Formula	Case	Method	Remark	Number of tail bonds in the gauche conformation [per cell]	Average number of molecule–surface bonds [per molecule]	Molecule–substrate bond length d(Si–O) [angstrom]
hydroxylated rutile SnO2(110), with 4.7 terminal OH and 4.7 bridging OH per nm²	ordered monolayer of the aminosilane C8H21NSi (O-H* + R-SiMe2(NMe2) → O-SiMe2R* + HNMe2, R = butyl), 1-molecule cell, 2.33 molecules/nm²	rev-vdW-DF2	sensitive to the slab's thickness	0	1	1.69